1. wurtzite GaN alloyed with Ca and Hf at 16.7% and 16.7% of the cation sites, respectively, stress-free, one quasi-random Ga32Ca8Hf8N48 cell: hybrid DFT (HSE06) (remark: the same calculation in r2SCAN+rVV10 missed its lab check) ε∞ (E ⊥ c) 5.37, extraordinary component of the high-frequency dielectric tensor, E ∥ c 5.48
2. wurtzite Al0.67Sc0.33N carrying Zn on the cation sublattice at 8.33% site occupancy and O on the anion sublattice at 8.33% site occupancy, stress-free, one quasi-random Al28Sc16Zn4N44O4 cell: DFT (r2SCAN) (remark: the same calculation in r2SCAN+rVV10 missed its lab check) ε∞ (E ⊥ c) 4.96, extraordinary component of the high-frequency dielectric tensor, E ∥ c 5.23
3. wurtzite GaN with Mg on 8.33% of the cation sites and Nb on 4.17% of the cation sites, stress-free, one quasi-random Ga42Mg4Nb2N48 cell: hybrid DFT (HSE06) (remark: the same calculation in r2SCAN+rVV10 missed its lab check) ε∞ (E ⊥ c) 5.18, extraordinary component of the high-frequency dielectric tensor, E ∥ c 5.33
4. wurtzite-structure GaN with 33.3% of its cation sites occupied by Lu, stress-free, one quasi-random Ga32Lu16N48 cell: DFT (LDA) (remark: the same calculation in r2SCAN+rVV10 missed its lab check) ε∞ (E ⊥ c) 6.24, extraordinary component of the high-frequency dielectric tensor, E ∥ c 6.40
5. w-AlN:La with La at 8.33% of cation sites, filling adjacent (0001) cation layers successively, stress-free, Al44La4N48 cell: DFT-PBEsol (remark: the same calculation in r2SCAN+rVV10 missed its lab check) ε∞ (E ⊥ c) 5.25, extraordinary component of the high-frequency dielectric tensor, E ∥ c 5.24
6. wurtzite ZnO with Mg on 50% of the cation sites, (0001) film at -1% biaxial strain, one quasi-random Zn24Mg24O48 cell: DFT (r2SCAN) (remark: the same calculation in r2SCAN+rVV10 missed its lab check) ε∞ (E ⊥ c) 3.37, extraordinary component of the high-frequency dielectric tensor, E ∥ c 3.45
7. wurtzite-structure GaN with 8.33% of its cation sites occupied by Gd, (0001) film at +2% biaxial strain, one quasi-random Ga44Gd4N48 cell: DFT (r2SCAN) (remark: the same calculation in r2SCAN+rVV10 missed its lab check) ε∞ (E ⊥ c) 5.81, extraordinary component of the high-frequency dielectric tensor, E ∥ c 5.82
8. wurtzite GaN alloyed with Zn and Ti at 8.33% and 8.33% of the cation sites, respectively, (0001) film at -2% biaxial strain, one quasi-random Ga40Zn4Ti4N48 cell: DFT (LDA) (remark: the same calculation in r2SCAN+rVV10 missed its lab check) ε∞ (E ⊥ c) 6.02, extraordinary component of the high-frequency dielectric tensor, E ∥ c 6.52
9. wurtzite ZnO with Sn on 4.17% of the cation sites and compensating vacancies on 4.17% of the cation sites, stress-free, one quasi-random Zn44Sn2O48 cell: hybrid DFT (HSE06) (remark: the same calculation in r2SCAN+rVV10 missed its lab check) ε∞ (E ⊥ c) 3.70, extraordinary component of the high-frequency dielectric tensor, E ∥ c 3.76
10. wurtzite-structure GaN with 8.33% of its cation sites occupied by Lu, (0001) film at -3% biaxial strain, one quasi-random Ga44Lu4N48 cell: DFT-PBEsol (remark: the same calculation in r2SCAN+rVV10 missed its lab check) ε∞ (E ⊥ c) 5.82, extraordinary component of the high-frequency dielectric tensor, E ∥ c 6.21
11. P6_3mc ZnO, (0001) film at 0% biaxial strain: DFT-PBEsol (remark: the same calculation in r2SCAN+rVV10 missed its lab check) ε∞ (E ⊥ c) 5.27, extraordinary component of the high-frequency dielectric tensor, E ∥ c 5.32
12. wurtzite GaN alloyed with Ca and Nb at 4.17% and 2.08% of the cation sites, respectively, stress-free, one quasi-random Ga45Ca2NbN48 cell: DFT (LDA) (remark: the same calculation in r2SCAN+rVV10 missed its lab check) ε∞ (E ⊥ c) 5.86, extraordinary component of the high-frequency dielectric tensor, E ∥ c 6.06
13. wurtzite GaN alloyed with Li and Ta at 8.33% and 8.33% of the cation sites, respectively, stress-free, one quasi-random Ga40Li4Ta4N48 cell: hybrid DFT (HSE06) (remark: the same calculation in r2SCAN+rVV10 missed its lab check) ε∞ (E ⊥ c) 5.34, extraordinary component of the high-frequency dielectric tensor, E ∥ c 5.58
14. wurtzite GaN alloyed with Zn and Ti at 4.17% and 4.17% of the cation sites, respectively, stress-free, one quasi-random Ga44Zn2Ti2N48 cell: DFT (LDA) (remark: the same calculation in r2SCAN+rVV10 missed its lab check) ε∞ (E ⊥ c) 5.86, extraordinary component of the high-frequency dielectric tensor, E ∥ c 6.09
15. wurtzite-structure Al0.67Sc0.33N with 16.7% of its cation sites occupied by Y, stress-free, one quasi-random Al24Sc16Y8N48 cell: DFT (LDA) (remark: the same calculation in r2SCAN+rVV10 missed its lab check) ε∞ (E ⊥ c) 5.91, extraordinary component of the high-frequency dielectric tensor, E ∥ c 6.17
16. wurtzite Al0.67Sc0.33N with P on 4.17% of the anion sites, stress-free, one quasi-random Al32Sc16P2N46 cell: DFT-PBEsol (remark: the same calculation in r2SCAN+rVV10 missed its lab check) ε∞ (E ⊥ c) 5.64, extraordinary component of the high-frequency dielectric tensor, E ∥ c 6.11
17. wurtzite GaN alloyed with Li and Ti at 4.17% and 8.33% of the cation sites, respectively, stress-free, one quasi-random Ga42Ti4Li2N48 cell: DFT-PBEsol (remark: the same calculation in r2SCAN+rVV10 missed its lab check) ε∞ (E ⊥ c) 6.16, extraordinary component of the high-frequency dielectric tensor, E ∥ c 6.38
18. wurtzite-structure AlN with 8.33% of its cation sites occupied by B, (0001) film at +1% biaxial strain, one quasi-random Al44B4N48 cell: DFT-PBEsol (remark: the same calculation in r2SCAN+rVV10 missed its lab check) ε∞ (E ⊥ c) 4.65, extraordinary component of the high-frequency dielectric tensor, E ∥ c 4.85
19. wurtzite-structure Al0.67Sc0.33N with 8.33% of its cation sites occupied by Gd, stress-free, one quasi-random Al28Sc16Gd4N48 cell: DFT (r2SCAN) (remark: the same calculation in r2SCAN+rVV10 missed its lab check) ε∞ (E ⊥ c) 5.26, extraordinary component of the high-frequency dielectric tensor, E ∥ c 5.43
20. wurtzite AlN with Sr on 12.5% of the cation sites and Ge on 12.5% of the cation sites, stress-free, one quasi-random Al36Sr6Ge6N48 cell: DFT (LDA) (remark: the same calculation in r2SCAN+rVV10 missed its lab check) ε∞ (E ⊥ c) 5.12, extraordinary component of the high-frequency dielectric tensor, E ∥ c 5.21
21. wurtzite-structure GaN with 8.33% of its cation sites occupied by La, (0001) film at -1% biaxial strain, one quasi-random Ga44La4N48 cell: DFT (r2SCAN) (remark: the same calculation in r2SCAN+rVV10 missed its lab check) ε∞ (E ⊥ c) 5.74, extraordinary component of the high-frequency dielectric tensor, E ∥ c 5.95
22. wurtzite-structure Al0.75Sc0.25N with 16.7% of its cation sites occupied by La, (0001) film at -3% biaxial strain, one quasi-random Al28Sc12La8N48 cell: DFT (r2SCAN) (remark: the same calculation in r2SCAN+rVV10 missed its lab check) ε∞ (E ⊥ c) 5.69, extraordinary component of the high-frequency dielectric tensor, E ∥ c 5.82
23. wurtzite ZnO with Na on 4.17% of the cation sites and Y on 4.17% of the cation sites, stress-free, one quasi-random Zn44Na2Y2O48 cell: r²SCAN+rVV10 (remark: this method missed its lab check) ε∞ (E ⊥ c) 4.23, extraordinary component of the high-frequency dielectric tensor, E ∥ c 4.28
24. wurtzite ZnO with Cd on 25% of the cation sites, stress-free, one quasi-random Zn36Cd12O48 cell: r²SCAN+rVV10 (remark: this method missed its lab check) ε∞ (E ⊥ c) 5.05, extraordinary component of the high-frequency dielectric tensor, E ∥ c 5.06